Simulation summary

Q: What does r2SCAN+rVV10 give for the reaction Si2H6(g) → SiH3* + SiH3* (dissociative adsorption; the two halves go to facing atoms of two dimer rows) at whichever two nearby dimer atoms give the lowest path (bare Si and bare Si) on clean Si(001)-2×1, strained by −3.0% in its plane (2.22 nm² cell)?
A: The Si-Si distance at the transition state (a bond that the reaction forms, shorter of two) is 2.81 Å, the Si-Si distance at the transition state (a bond that the reaction forms, longer of two) is 3.19 Å, the Si-Si distance at the transition state (a bond that the reaction breaks) is 2.45 Å and the lower bound on the transition state's imaginary frequency is 91 cm-1.